First-principles data

gaseous Ir(hfac)(C2H4), name: (ethylene)(hexafluoroacetylacetonato)iridium; binary-encounter-Bethe (BEB) theory on G0W0 levels//ωB97X-D3(BJ) (remark: not checked against measurements); electron-impact ionization rate coefficient (Maxwellian electrons, kT = 2 eV): 1.1e-15 m³/s; electron-impact ionization rate coefficient (Maxwellian electrons, kT = 3 eV): 7.2e-15 m³/s; electron-impact ionization rate coefficient (Maxwellian electrons, kT = 5 eV): 4e-14 m³/s; electron-impact ionization rate coefficient (Maxwellian electrons, kT = 10 eV): 2e-13 m³/s
HfO2, O PKA, monoclinic baddeleyite lattice (a < b < c, β = 99°), single 27.1 eV recoil of an atom with 3-fold Hf coordination, simulation box of 192 atoms at 0 K, initial velocity roughly 3° from [100] and 34° from the vector to a bonded neighbor, along a line passing 1.1 Å from the O atom 2.8 Å in front; r²SCAN molecular dynamics; kinetic energy of the struck atom (at 313.71 fs): 0.08 eV; kinetic energy of the struck atom (at 467.46 fs): 0.01 eV
Ga vacancy (V_Ga) near the Al2O3/Ga-terminated GaAs(001) interface, at 3.2 Å into GaAs off interface 1, the cation-terminated GaAs (001) upper face bordering Al2O3, with bonds to 4 As; HSE06 hybrid DFT (remark: one site in one model; this method missed its lab check); isotropic As-75 hyperfine coupling of the atom with the most spin (charge state 0): 818.4 MHz
SiH2I2* → SiH2I* + I* on Si-terminated IrSi(011) (b < a < c) with 5.1 F nm⁻² preadsorbed, A = 1.57 nm²; optB88-vdW//rev-vdW-DF2 (remark: not checked against measurements; it may split as it lands; a bond is so stretched that an adsorbate may be little more than its pieces; an adsorbed state may be short-lived); reaction energy (each species adsorbed separately): -1.66 eV
SiO2 on Si0.75Ge0.25(001) strained to the silicon lattice, Si dangling bond (backed by two Si and one Ge, a centre of the Pb family) near the interface, 0.9 Å into the Si0.75Ge0.25 from interface 1, total charge 0, reaction: Si-H + H2S → Si-SH + H2; HSE06 hybrid DFT (remark: one path at one site in one model; the reactants have a lower arrangement; not checked against measurements); forward barrier: 1.23 eV
theta-Al2O3, Si_Al-Mg_Al complex, charge -1, spin 1/2, on the Al site with 4 O at a mean 1.77 Å and the Al site with 6 O at a mean 1.93 Å, about C1 symmetry, nucleus: Al with 4 O at 1.77 to 1.82 Å, 2.56 Å from the atom with the most spin; PBEsol on HSE06 geometries (remark: this charge is never the stable one); quadrupole coupling eQVzz/h of ²⁷Al: 5.15 MHz; net spin on the atom (in its Voronoi cell): 0.145 electrons
EtOH adsorbed on fluorinated rutile GeO2(110), with 5.6 terminal F and 5.6 bridging F per nm², molecular adsorbate, areal density 0.93 nm⁻²; r²SCAN+rVV10 (remark: not checked against measurements; the gap nearly closes, so it's sensitive to the cell and method; depends on the slab's thickness); adsorption energy (negative if bound): -0.51 eV
F-43m AlAs with [Zn_Al] = 1.4×10²¹ cm⁻³ (6.25% of Al sites), periodic charge-neutral doping, pristine r2SCAN lattice constants, SOC not included; HSE06 on r²SCAN geometries (remark: this method missed its lab check); calculated change in the band gap on doping (between the host-like band edges): -0.066 eV
hydroxylated w-ZnO(0001) with a bridging OH coverage of 5.6 nm⁻², surface O atom (bonded to H and Zn, and to Zn of the adsorbate; donating an H bond to O; 0.6 Å above the adsorbate-free surface's top heavy atom; one of 2 alike) beside reacted ZnEt2 (split into C2H5Zn (on O) and C2H5 (on Zn)), adsorbate coverage of 0.92 per nm²; HSE06 ΔSCF on r²SCAN+rVV10 geometries (remark: its lab check passed, but had no case like this; the slab has an unscreened polarization field; the slab's own field lowers the top's lines by roughly 0.2 eV against the substrate's; other products may be lower); core-level O 1s binding energy (from the vacuum level of the adsorbate-free surface, calibrated to one measured line): 534.27 eV; core-level O 1s binding-energy shift (relative to the substrate's own line): 1.15 eV
zinc-blende CdS in F-43m, #216, Mn_Cd center; HSE06 hybrid DFT (remark: this method missed its lab check); only stable charge: 0.00 e
amorphous SiO2 terminated with free OH groups at 1.4 per nm², etch step (*O)3SiF + HF(g) + NH3(g) → (*O)2SiF2 + *OH + NH3(g) (HF breaking the Si-O back bond, with NH3 as the proton's relay), central Si with r(Si–F) = 1.58 Å and r(Si–O) = 1.63, 1.63, 1.65 Å before reaction, scissile bond 1.65 Å, A_cell = 1.45 nm²; HSE06-D3(BJ)//r²SCAN+rVV10 with a CCSD(T) cluster correction (remark: not checked against measurements; one patch of a glass that a learned potential made; one site of one small amorphous model; the surface is metastable, as it has a lower form); co-adsorption energy of both molecules before reaction (negative if bound): -1.04 eV; reaction energy (from the separated reactants to the separated products): -2.00 eV; reaction energy (from the separated reactants to the adsorbed products, before desorption): -2.53 eV; desorption energy of the gaseous product: 0.53 eV
hydroxylated anatase TiO2(001), with 4.7 terminal OH per nm², reaction O-TiCl3* + H2O → O-TiCl2(OH)* + HCl (co-reactant's ligand exchange; following O-H* + TiCl4 → O-TiCl3* + HCl; the grafted Ti is bonded to one O and one OH of the surface), 1.28 nm² cell; RPBE//r²SCAN+rVV10 (remark: not checked against measurements); reaction energy (from the separated reactants to the separated products, at the best site found): -0.34 eV